Computed values

| compound | space group | case | theory | remark | result |
|---|---|---|---|---|---|
| tetradymite (Te2Bi2S) | R-3m | - | PET-OMat-S+D3(BJ) (machine-learned potential) | - | formation energy -0.33 eV/atom |
| YPt3P | P4mm | (001) in-plane biaxial strain of -2% | PBEsol | - | lowest optical phonon at the zone centre (negative if imaginary) 82.63 cm⁻¹ |
| MgRuGa | Pmmm | +1.6% biaxial strain in the (100) plane | r2SCAN | - | lattice constant a 2.909 Å; lattice constant b 4.088 Å; lattice constant c 4.636 Å; density 5.876 g/cm³; mean distance to the nearest neighbour 2.585 Å; shortest distance from Ru to its first shell of neighbours 2.509 Å |
| BeAl2SiN4 | I-42m | - | HSE06 | - | computed band gap 4.71 eV |
| Zr2P2O | C2/m | -3% biaxial strain in (100), no Poisson relaxation | HSE06 | - | density of states within about 0.2 eV of the Fermi level 0.112 states/eV per atom; energy relative to the unstrained cell 29.56 meV/atom; mean in-plane stress, positive in tension -9.042 GPa |
| SrPdMnSi2 | F222 | - | PBEsol | - | magnetic moment 0.52 μB/atom |
| Ti3IrRh2 | P4/mmm | - | PBEsol | - | lowest optical phonon at the zone centre (negative if imaginary) 71.24 cm⁻¹ |
| Fe5Ga | C2/m | uniaxial ε_[010] = +2.4%, ε_⊥ = 0 | PBEsol | - | lowest optical phonon at the zone centre (negative if imaginary) 127.9 cm⁻¹ |
| In2GaAl2Sb5 | R3m | at 0.5 GPa | r2SCAN | - | lattice constant a 4.452 Å; lattice constant c 54.63 Å; density 5.110 g/cm³; mean distance to the nearest neighbour 2.700 Å; shortest distance from Ga to its first shell of neighbours 2.657 Å; longest distance from Ga to its first shell of neighbours 2.704 Å |
| Cu2ZnPbS4 | I-42m | - | SevenNet-0 (machine-learned potential) | - | lowest optical phonon at the zone centre (negative if imaginary) 56.49 cm⁻¹ |
| defect chalcopyrite zinc gallium telluride | - | - | r2SCAN | - | volume 30.8 Å³/atom |
| BaRh3B2 | P6/mmm | - | PET-MAD-S 1.6 (machine-learned potential) | - | shear modulus (Hill average) 89.13 GPa; Young's modulus (Hill average) 228.5 GPa; elastic constant C11 312.0 GPa; elastic constant C12 116.1 GPa; elastic constant C13 87.05 GPa; elastic constant C33 369.9 GPa |
| TiPtZnIn | F-43m | - | PBEsol | - | lowest optical phonon at the zone centre (negative if imaginary) 99.27 cm⁻¹ |
| KGaO2 | Pna21 | on the lattice of KAlO2 | PBEsol | - | computed smallest direct gap 3.431 eV |
| Hf5Pd | P4/mmm | - | r2SCAN | - | density of states within about 0.2 eV of the Fermi level 0.945 states/eV per atom |
| In5AlP4Sb2 | P3m1 | +1.5% strain applied along the [1-100] axis | r2SCAN | without LO-TO splitting | highest zone-center phonon 428 cm-1 |
| Pt9Al2Ga | P-3m1 | - | HSE12s | - | computed band gap 0.00 eV |
| caesium hexachlororuthenate(IV) | Fm-3m | - | LDA | - | magnetic moment 0.22 μB/atom |
| Mn2PtGe | P4/mmm | - | AM05 | - | computed band gap 0.00 eV |
| AgAl7 | P4/mmm | - | HSE06 | - | volume 16.5 Å³/atom |
| Pb5SnS5Se | P3m1 | - | TASK | - | hole mass (harmonic mean over directions) 0.217 m_e |
| BaSr2Tl3S3Cl3 | Cm | +2% biaxial strain in the (001) plane | M06-2X | - | computed band gap 5.25 eV |
| TiGeO4 | P21/c | - | PBEsol | - | formation energy -2.41 eV/atom |
| In5GaP5As | P3m1 | - | GFN1-xTB (tight binding) | - | elastic constant C44 20.91 GPa; Poisson's ratio (Hill average) 0.342; Vickers hardness (empirical estimate) 3.526 GPa; longitudinal speed of sound in a polycrystal 4.569 km/s; transverse speed of sound in a polycrystal 2.239 km/s; elastic Debye temperature 252.9 K |